formula	case	functional	remark	result
tetragonal SrTiO3	Cr_Ti, charge +1, spin 1/2, about C1 symmetry	HSE06	some of the distortion may be the host's own	total spin-up minus spin-down population of the Cr atoms 1.05 electrons; total spin-up minus spin-down population of the O atoms -0.06 electrons; total spin-up minus spin-down population of the Sr atoms 0.00 electrons; total spin-up minus spin-down population of the Ti atoms 0.01 electrons
rutile SnO2	Cr_Sn, charge 0, spin 1, about D2h symmetry	PBEsol on HSE06 geometries	-	total spin-up minus spin-down population of the Cr atoms 1.95 electrons; total spin-up minus spin-down population of the O atoms 0.00 electrons; total spin-up minus spin-down population of the Sn atoms 0.05 electrons